Simulation summary

Ge3Se2Te (space group P3m1)
functional: hybrid DFT (HSE06)
theoretical widest band gap in the vicinity of the Fermi level: 0.670 eV
theoretical E_gap (HOMO-LUMO): 0.670 eV

thortveitite-type Sc2Ge2O7 (space group C2/m)
functional: AM05
theoretical widest band gap in the vicinity of the Fermi level: 4.404 eV
theoretical E_gap (HOMO-LUMO): 4.404 eV